* clean Si(100)-p(2×2) buckled-dimer surface after addition of 0.8 HF per nm², recoil ejection of F from the surface, kick along the outward normal to the F atom, which has 1 F-Si bond to the surface and is outermost, 1.18 nm² cell at 0 K, one trajectory after a recoil of 6.822 eV: r2SCAN molecular dynamics normal component of the F kinetic energy after 6.76 fs 5.25 eV, normal component of the F kinetic energy after 14.83 fs 3.39 eV, normal component of the F kinetic energy after 23.83 fs 2.18 eV, normal component of the F kinetic energy after 35.83 fs 1.41 eV, normal component of the F kinetic energy after 49.33 fs 1.05 eV